Relaxed structures from a DFT study of Mo(PF3)6 adsorbed on Si-terminated tetragonal MoSi2(112) precovered with 2.4 Cl per nm²

They can include metastable forms and reference structures, such as a clean host or a free molecule. Learned potentials proposed many of the starting structures, and made any amorphous part.

A slab (Cl4F18Mo33P6Si80), relaxed in rev-vdW-DF2 with the first 64 atoms held:
141
Lattice="12.8556 0 0 -0.0108 12.8556 0 0 0 30" pbc="T T F"
Si 0.033 0.033 6
Si 6.461 0.033 6
Si 3.244 3.247 6
Si 9.672 3.247 6
Si 0.028 6.461 6
Si 6.456 6.461 6
Si 3.239 9.675 6
Si 9.667 9.675 6
Si 4.03 0.817 6.673
Si 10.458 0.817 6.673
Si 0.814 4.031 6.673
Si 7.242 4.031 6.673
Si 4.025 7.245 6.673
Si 10.453 7.245 6.673
Si 0.808 10.459 6.673
Si 7.236 10.459 6.673
Mo 1.63 1.631 7.321
Mo 8.058 1.631 7.321
Mo 4.841 4.845 7.321
Mo 11.269 4.845 7.321
Mo 1.624 8.059 7.321
Mo 8.052 8.059 7.321
Mo 4.836 11.273 7.321
Mo 11.263 11.273 7.321
Si 5.657 2.445 7.968
Si 12.085 2.445 7.968
Si 2.44 5.659 7.968
Si 8.868 5.659 7.968
Si 5.652 8.873 7.968
Si 12.079 8.873 7.968
Si 2.435 12.087 7.968
Si 8.863 12.087 7.968
Si 0.015 0.015 8.641
Si 6.443 0.015 8.641
Si 3.226 3.229 8.641
Si 9.654 3.229 8.641
Si 0.01 6.443 8.641
Si 6.438 6.443 8.641
Si 3.221 9.657 8.641
Si 9.649 9.657 8.641
Mo 4.042 0.829 9.289
Mo 10.47 0.829 9.289
Mo 0.826 4.043 9.289
Mo 7.253 4.043 9.289
Mo 4.037 7.257 9.289
Mo 10.465 7.257 9.289
Mo 0.82 10.471 9.289
Mo 7.248 10.471 9.289
Si 1.642 1.643 9.937
Si 8.069 1.643 9.937
Si 4.853 4.857 9.937
Si 11.281 4.857 9.937
Si 1.636 8.071 9.937
Si 8.064 8.071 9.937
Si 4.847 11.285 9.937
Si 11.275 11.285 9.937
Si 5.639 2.427 10.609
Si 12.066 2.427 10.609
Si 2.422 5.641 10.609
Si 8.85 5.641 10.609
Si 5.633 8.855 10.609
Si 12.061 8.855 10.609
Si 2.417 12.069 10.609
Si 8.845 12.069 10.609
Mo 0.017 0.023 11.252
Mo 6.448 0.021 11.258
Mo 3.234 3.229 11.253
Mo 9.663 3.231 11.253
Mo 6.441 6.443 11.254
Mo 0.011 6.45 11.253
Mo 3.223 9.658 11.254
Mo 9.656 9.662 11.256
Si 10.452 0.816 11.836
Si 0.804 4.026 11.837
Si 7.237 4.025 11.845
Si 4.023 7.24 11.849
Si 10.448 7.24 11.847
Si 0.803 10.454 11.845
Si 7.228 10.455 11.85
Si 4.023 0.815 11.851
Si 8.061 1.634 12.738
Si 4.836 4.854 12.746
Si 1.635 8.052 12.741
Si 11.269 11.272 12.731
Si 1.648 1.622 12.76
Si 11.269 4.854 12.762
Si 8.061 8.06 12.767
Si 4.848 11.271 12.771
Mo 5.627 8.841 13.13
Mo 5.621 2.411 13.167
Mo 12.05 2.408 13.169
Mo 2.41 5.63 13.151
Mo 8.836 5.629 13.153
Mo 12.044 8.838 13.167
Mo 2.409 12.048 13.152
Mo 8.823 12.046 13.162
Si 6.475 0.006 13.847
Si 0.023 6.457 13.848
Si 9.67 9.655 13.84
Si 0.049 0.014 13.852
Si 3.27 3.216 13.852
Si 9.668 3.244 13.856
Si 6.45 6.482 13.854
Si 3.276 9.656 13.854
Si 10.439 0.728 14.289
Si 0.846 3.947 14.292
Si 7.194 4.001 14.303
Si 0.819 10.368 14.304
Si 4.004 7.192 14.446
Si 4.089 0.648 14.461
Si 10.433 7.161 14.461
Si 7.254 10.297 14.465
Cl 3.965 7.158 16.545
Cl 4.041 0.687 16.562
Cl 10.426 7.177 16.562
Cl 7.216 10.27 16.564
F 10.497 11.303 16.692
F 8.208 0.496 16.895
F 0.129 0.816 17.078
F 8.915 2.721 17.341
F 11.783 2.863 17.275
P 8.765 1.343 18.103
F 12.351 10.862 18.101
P 12.18 1.627 18.178
P 10.867 11.395 18.225
F 10.196 10.05 18.697
F 7.382 1.646 18.801
F 0.566 2.287 18.89
Mo 10.529 0.53 19.471
F 7.752 11.439 19.934
F 9.286 3.603 20.396
F 0.847 12.753 20.605
P 8.835 12.274 20.719
P 10.317 2.476 20.798
F 11.577 3.404 21.003
P 12.175 12.587 20.959
F 12.204 11.05 21.312
F 7.862 0.257 21.62
F 9.226 11.178 21.783
F 9.907 2.338 22.314
F 12.242 0.29 22.434

A slab (Cl4F18Mo33P6Si80), relaxed in rev-vdW-DF2 with the first 64 atoms held:
141
Lattice="12.8556 0 0 -0.0108 12.8556 0 0 0 30" pbc="T T F"
Si 0.033 0.033 6
Si 6.461 0.033 6
Si 3.244 3.247 6
Si 9.672 3.247 6
Si 0.028 6.461 6
Si 6.456 6.461 6
Si 3.239 9.675 6
Si 9.667 9.675 6
Si 4.03 0.817 6.673
Si 10.458 0.817 6.673
Si 0.814 4.031 6.673
Si 7.242 4.031 6.673
Si 4.025 7.245 6.673
Si 10.453 7.245 6.673
Si 0.808 10.459 6.673
Si 7.236 10.459 6.673
Mo 1.63 1.631 7.321
Mo 8.058 1.631 7.321
Mo 4.841 4.845 7.321
Mo 11.269 4.845 7.321
Mo 1.624 8.059 7.321
Mo 8.052 8.059 7.321
Mo 4.836 11.273 7.321
Mo 11.263 11.273 7.321
Si 5.657 2.445 7.968
Si 12.085 2.445 7.968
Si 2.44 5.659 7.968
Si 8.868 5.659 7.968
Si 5.652 8.873 7.968
Si 12.079 8.873 7.968
Si 2.435 12.087 7.968
Si 8.863 12.087 7.968
Si 0.015 0.015 8.641
Si 6.443 0.015 8.641
Si 3.226 3.229 8.641
Si 9.654 3.229 8.641
Si 0.01 6.443 8.641
Si 6.438 6.443 8.641
Si 3.221 9.657 8.641
Si 9.649 9.657 8.641
Mo 4.042 0.829 9.289
Mo 10.47 0.829 9.289
Mo 0.826 4.043 9.289
Mo 7.253 4.043 9.289
Mo 4.037 7.257 9.289
Mo 10.465 7.257 9.289
Mo 0.82 10.471 9.289
Mo 7.248 10.471 9.289
Si 1.642 1.643 9.937
Si 8.069 1.643 9.937
Si 4.853 4.857 9.937
Si 11.281 4.857 9.937
Si 1.636 8.071 9.937
Si 8.064 8.071 9.937
Si 4.847 11.285 9.937
Si 11.275 11.285 9.937
Si 5.639 2.427 10.609
Si 12.066 2.427 10.609
Si 2.422 5.641 10.609
Si 8.85 5.641 10.609
Si 5.633 8.855 10.609
Si 12.061 8.855 10.609
Si 2.417 12.069 10.609
Si 8.845 12.069 10.609
Mo 6.446 0.018 11.25
Mo 9.65 9.66 11.25
Mo 0.021 0.014 11.254
Mo 3.229 3.238 11.254
Mo 9.652 3.236 11.253
Mo 0.02 6.446 11.255
Mo 6.443 6.449 11.258
Mo 3.227 9.663 11.258
Si 4.028 0.808 11.844
Si 10.45 0.81 11.849
Si 0.811 4.027 11.848
Si 7.239 4.022 11.847
Si 4.025 7.234 11.841
Si 10.444 7.242 11.844
Si 0.803 10.455 11.848
Si 7.233 10.455 11.84
Si 1.623 1.644 12.737
Si 11.279 4.842 12.741
Si 8.054 8.061 12.734
Si 4.835 11.277 12.731
Si 8.062 1.641 12.782
Si 4.85 4.845 12.765
Si 1.614 8.077 12.752
Si 11.264 11.284 12.776
Mo 5.623 2.413 13.15
Mo 12.055 2.417 13.129
Mo 2.402 5.621 13.172
Mo 8.837 5.619 13.165
Mo 5.612 8.833 13.172
Mo 12.045 8.843 13.151
Mo 2.393 12.055 13.166
Mo 8.833 12.059 13.154
Si 0.014 0.063 13.844
Si 9.675 3.254 13.843
Si 6.447 6.45 13.85
Si 6.449 0.044 13.854
Si 3.222 3.263 13.85
Si 0.034 6.453 13.851
Si 3.196 9.702 13.853
Si 9.664 9.676 13.855
Si 3.934 0.829 14.303
Si 10.425 7.188 14.303
Si 3.88 7.282 14.298
Si 7.186 10.447 14.295
Si 10.37 0.834 14.452
Si 0.72 3.987 14.463
Si 7.141 4.027 14.453
Si 0.657 10.5 14.454
Cl 10.417 0.844 16.551
Cl 7.168 3.943 16.551
Cl 0.74 3.996 16.562
Cl 0.633 10.48 16.554
F 7.913 8.008 16.799
F 4.743 11.16 16.785
F 5.811 7.04 17.35
F 3.762 9.072 17.363
F 9.033 10.612 17.363
F 7.343 12.296 17.357
P 6.97 7.845 18.059
P 4.577 10.235 18.057
P 7.905 11.173 18.313
F 7.713 6.616 18.712
F 3.354 10.993 18.704
F 8.819 12.094 19.212
Mo 6.427 9.696 19.433
F 5.535 0.059 20.095
F 9.655 8.831 20.116
F 5.128 6.726 20.57
F 3.455 8.418 20.587
P 5.023 8.294 20.715
P 8.255 9.076 20.807
P 5.808 11.529 20.799
F 8.179 7.726 21.621
F 4.48 11.444 21.648
F 6.758 12.057 21.937
F 8.752 10.005 21.975
F 5.117 8.371 22.288

A slab (Cl4F18Mo33P6Si80), relaxed in rev-vdW-DF2 with the first 64 atoms held:
141
Lattice="12.8556 0 0 -0.0108 12.8556 0 0 0 30" pbc="T T F"
Si 0.033 0.033 6
Si 6.461 0.033 6
Si 3.244 3.247 6
Si 9.672 3.247 6
Si 0.028 6.461 6
Si 6.456 6.461 6
Si 3.239 9.675 6
Si 9.667 9.675 6
Si 4.03 0.817 6.673
Si 10.458 0.817 6.673
Si 0.814 4.031 6.673
Si 7.242 4.031 6.673
Si 4.025 7.245 6.673
Si 10.453 7.245 6.673
Si 0.808 10.459 6.673
Si 7.236 10.459 6.673
Mo 1.63 1.631 7.321
Mo 8.058 1.631 7.321
Mo 4.841 4.845 7.321
Mo 11.269 4.845 7.321
Mo 1.624 8.059 7.321
Mo 8.052 8.059 7.321
Mo 4.836 11.273 7.321
Mo 11.263 11.273 7.321
Si 5.657 2.445 7.968
Si 12.085 2.445 7.968
Si 2.44 5.659 7.968
Si 8.868 5.659 7.968
Si 5.652 8.873 7.968
Si 12.079 8.873 7.968
Si 2.435 12.087 7.968
Si 8.863 12.087 7.968
Si 0.015 0.015 8.641
Si 6.443 0.015 8.641
Si 3.226 3.229 8.641
Si 9.654 3.229 8.641
Si 0.01 6.443 8.641
Si 6.438 6.443 8.641
Si 3.221 9.657 8.641
Si 9.649 9.657 8.641
Mo 4.042 0.829 9.289
Mo 10.47 0.829 9.289
Mo 0.826 4.043 9.289
Mo 7.253 4.043 9.289
Mo 4.037 7.257 9.289
Mo 10.465 7.257 9.289
Mo 0.82 10.471 9.289
Mo 7.248 10.471 9.289
Si 1.642 1.643 9.937
Si 8.069 1.643 9.937
Si 4.853 4.857 9.937
Si 11.281 4.857 9.937
Si 1.636 8.071 9.937
Si 8.064 8.071 9.937
Si 4.847 11.285 9.937
Si 11.275 11.285 9.937
Si 5.639 2.427 10.609
Si 12.066 2.427 10.609
Si 2.422 5.641 10.609
Si 8.85 5.641 10.609
Si 5.633 8.855 10.609
Si 12.061 8.855 10.609
Si 2.417 12.069 10.609
Si 8.845 12.069 10.609
Mo 0.026 0.013 11.253
Mo 6.442 0.023 11.256
Mo 3.233 3.236 11.258
Mo 9.654 3.237 11.257
Mo 0.018 6.446 11.254
Mo 6.446 6.445 11.25
Mo 3.223 9.665 11.254
Mo 9.65 9.657 11.255
Si 4.029 0.811 11.84
Si 7.233 4.035 11.836
Si 4.017 7.238 11.843
Si 10.447 7.239 11.84
Si 0.803 10.457 11.845
Si 7.233 10.452 11.85
Si 10.452 0.811 11.854
Si 0.806 4.028 11.85
Si 1.625 1.64 12.741
Si 8.073 1.618 12.747
Si 4.848 4.847 12.746
Si 11.279 4.84 12.75
Si 4.846 11.266 12.749
Si 1.621 8.068 12.755
Si 8.046 8.067 12.752
Si 11.272 11.275 12.768
Mo 12.059 2.41 13.132
Mo 8.838 12.056 13.133
Mo 5.618 2.404 13.172
Mo 2.401 5.624 13.166
Mo 8.835 5.622 13.176
Mo 5.617 8.841 13.15
Mo 12.048 8.843 13.155
Mo 2.398 12.052 13.172
Si 0.041 0.034 13.841
Si 6.483 0.006 13.849
Si 3.216 3.251 13.846
Si 0.037 6.436 13.848
Si 3.234 9.671 13.847
Si 9.723 3.2 13.858
Si 6.457 6.449 13.852
Si 9.651 9.695 13.852
Si 3.969 0.773 14.301
Si 7.299 3.885 14.286
Si 4.006 7.182 14.304
Si 10.438 7.213 14.297
Si 10.496 0.663 14.466
Si 0.765 3.941 14.468
Si 0.79 10.376 14.452
Si 7.191 10.419 14.452
Cl 0.768 10.379 16.549
Cl 10.548 0.641 16.566
Cl 0.749 3.97 16.57
Cl 7.166 10.392 16.555
F 7.342 1.496 16.75
F 4.292 3.595 16.88
F 5.329 5.726 17.096
F 9.209 3.733 17.21
F 8.165 5.861 17.418
F 5.245 0.922 17.704
P 4.957 4.485 18.007
P 6.624 1.555 18.154
P 8.384 4.555 18.277
F 3.629 5.074 18.616
F 7.257 0.255 18.78
F 9.609 5.072 19.129
Mo 6.583 3.543 19.447
F 9.458 1.865 20.195
F 3.376 2.594 20.251
F 7.283 6.753 20.469
P 4.876 2.532 20.733
P 6.429 5.47 20.812
P 8.231 2.596 20.863
F 4.947 0.98 21.008
F 5.03 6.182 20.974
F 9.042 3.521 21.848
F 7.84 1.469 21.895
F 4.647 3.002 22.222
F 6.79 5.37 22.342

A slab (Cl4F18Mo33P6Si80), relaxed in rev-vdW-DF2 with the first 64 atoms held:
141
Lattice="12.8556 0 0 -0.0108 12.8556 0 0 0 30" pbc="T T F"
Si 0.033 0.033 6
Si 6.461 0.033 6
Si 3.244 3.247 6
Si 9.672 3.247 6
Si 0.028 6.461 6
Si 6.456 6.461 6
Si 3.239 9.675 6
Si 9.667 9.675 6
Si 4.03 0.817 6.673
Si 10.458 0.817 6.673
Si 0.814 4.031 6.673
Si 7.242 4.031 6.673
Si 4.025 7.245 6.673
Si 10.453 7.245 6.673
Si 0.808 10.459 6.673
Si 7.236 10.459 6.673
Mo 1.63 1.631 7.321
Mo 8.058 1.631 7.321
Mo 4.841 4.845 7.321
Mo 11.269 4.845 7.321
Mo 1.624 8.059 7.321
Mo 8.052 8.059 7.321
Mo 4.836 11.273 7.321
Mo 11.263 11.273 7.321
Si 5.657 2.445 7.968
Si 12.085 2.445 7.968
Si 2.44 5.659 7.968
Si 8.868 5.659 7.968
Si 5.652 8.873 7.968
Si 12.079 8.873 7.968
Si 2.435 12.087 7.968
Si 8.863 12.087 7.968
Si 0.015 0.015 8.641
Si 6.443 0.015 8.641
Si 3.226 3.229 8.641
Si 9.654 3.229 8.641
Si 0.01 6.443 8.641
Si 6.438 6.443 8.641
Si 3.221 9.657 8.641
Si 9.649 9.657 8.641
Mo 4.042 0.829 9.289
Mo 10.47 0.829 9.289
Mo 0.826 4.043 9.289
Mo 7.253 4.043 9.289
Mo 4.037 7.257 9.289
Mo 10.465 7.257 9.289
Mo 0.82 10.471 9.289
Mo 7.248 10.471 9.289
Si 1.642 1.643 9.937
Si 8.069 1.643 9.937
Si 4.853 4.857 9.937
Si 11.281 4.857 9.937
Si 1.636 8.071 9.937
Si 8.064 8.071 9.937
Si 4.847 11.285 9.937
Si 11.275 11.285 9.937
Si 5.639 2.427 10.609
Si 12.066 2.427 10.609
Si 2.422 5.641 10.609
Si 8.85 5.641 10.609
Si 5.633 8.855 10.609
Si 12.061 8.855 10.609
Si 2.417 12.069 10.609
Si 8.845 12.069 10.609
Mo 0.017 0.024 11.251
Mo 6.449 0.021 11.258
Mo 3.235 3.229 11.253
Mo 9.663 3.231 11.251
Mo 0.011 6.45 11.253
Mo 6.441 6.444 11.254
Mo 3.222 9.658 11.254
Mo 9.656 9.661 11.257
Si 10.452 0.816 11.837
Si 0.805 4.025 11.837
Si 7.236 4.025 11.846
Si 4.023 7.241 11.849
Si 10.448 7.24 11.847
Si 0.803 10.454 11.845
Si 7.228 10.455 11.85
Si 4.023 0.815 11.85
Si 8.062 1.634 12.738
Si 4.836 4.854 12.746
Si 1.636 8.051 12.742
Si 11.269 11.271 12.73
Si 1.647 1.623 12.761
Si 11.267 4.854 12.762
Si 8.06 8.062 12.769
Si 4.848 11.273 12.771
Mo 5.626 8.843 13.131
Mo 5.622 2.41 13.167
Mo 12.048 2.408 13.171
Mo 2.41 5.628 13.152
Mo 8.835 5.63 13.152
Mo 12.045 8.836 13.167
Mo 2.407 12.049 13.152
Mo 8.824 12.046 13.164
Si 0.047 0.012 13.849
Si 6.475 0.008 13.847
Si 0.023 6.457 13.848
Si 9.669 9.655 13.843
Si 3.269 3.216 13.852
Si 9.667 3.243 13.853
Si 6.449 6.482 13.854
Si 3.275 9.656 13.854
Si 10.441 0.724 14.293
Si 0.841 3.949 14.292
Si 7.197 3.999 14.304
Si 0.82 10.367 14.304
Si 4.004 7.192 14.446
Si 4.085 0.65 14.461
Si 10.429 7.164 14.46
Si 7.248 10.307 14.467
Cl 3.965 7.159 16.545
Cl 4.04 0.683 16.562
Cl 10.425 7.161 16.561
Cl 7.212 10.308 16.565
F 10.562 11.269 16.713
F 0.353 0.505 17.038
F 8.358 0.562 17.088
F 9.451 2.67 17.243
F 12.332 2.687 17.407
F 12.371 10.615 18.1
P 9.138 1.418 18.159
P 12.575 1.353 18.219
P 10.949 11.29 18.245
F 10.148 10.013 18.698
F 1.068 1.777 18.911
F 7.88 2.021 18.899
Mo 10.818 0.436 19.514
F 7.837 11.671 19.952
F 10.253 3.747 20.234
P 10.863 2.41 20.812
P 9.014 12.353 20.75
F 1.023 12.479 20.873
P 12.322 12.317 21.048
F 12.271 2.987 21.238
F 12.291 10.754 21.261
F 8.149 0.412 21.686
F 9.286 11.186 21.776
F 10.181 2.454 22.232
F 12.228 12.74 22.567
